In experiments on unstrained HfSiO4 (hafnon, zircon type, I41/amd), the density is 7 g/cm³. With GGA-PBE, we obtain for HfSiO4 in F-43m (-0.75% biaxial strain in the (001) plane) a density of 3.219 g/cm³, a mean distance to the nearest neighbour of 1.682 Å, a shortest distance from Hf to its first shell of neighbours of 1.934 Å, a longest distance from Hf to its first shell of neighbours of 1.934 Å and a strain normal to the (001) plane of 1.148 %.
As measured, Sn (β, tetragonal, I41/amd) has a density of 7.265 g/cm³ (293 K). Calculations on Sn in R-3 with GGA-PBE yield a density of 6.134 g/cm³, a mean distance to the nearest neighbour of 2.900 Å, a lattice constant a of 11.49 Å, a lattice constant c of 6.744 Å and a mean distance from the Sn site to its 4 nearest neighbours of 2.919 Å.